extra H₂O molecule, whole or dissociated into two OH groups, in amorphous Ga-Zn oxide (Ga:Zn = 1:2), at a site beside a void where it rests at charge 0 as two hydroxyls, with O bonded to Ga at 1.90 Å, Zn at 2.03 Å, Zn at 2.44 Å, and O bonded to Zn at 1.99 Å, Zn at 2.05 Å, Zn at 2.36 Å
functional: DFT-r2SCAN
remark: a learned potential made the glass; not checked against measurements, and a related check on crystals missed; one site in one model
energy change on splitting the molecule into two hydroxyl groups: -0.35 eV

one added water molecule (whole or as two hydroxyls) in amorphous In-Ga-Zn oxide (In:Ga:Zn = 2:1:2), mean over sites beside voids
functional: DFT-HSE06
remark: a learned potential made the glass; not checked against measurements, and a related check on crystals missed
energy change on splitting the molecule into two hydroxyl groups: -0.27 eV

one added water molecule (whole or as two hydroxyls) in amorphous Ga-Zn oxide (Ga:Zn = 1:1), at a site beside a void where it rests at charge 0 as two hydroxyls, with O bonded to Ga at 1.92 Å, Zn at 2.12 Å, and O bonded to Zn at 2.07 Å, Zn at 2.13 Å, Zn at 2.20 Å
functional: DFT-HSE06
remark: a learned potential made the glass; not checked against measurements, and a related check on crystals missed; one site in one model; includes a lasting rearrangement of the glass
energy change on splitting the molecule into two hydroxyl groups: -0.74 eV